Simulation summary

When a 5-layer stack of WS2 in AbA BcB CbC BcB CbC stacking (bottom-up stacking notation, uppercase anions) is calculated with LDA (remark: not checked against measurements; the LDA lacks long-range dispersion), the interlayer binding energy (per interface) is 12.53 meV/Å².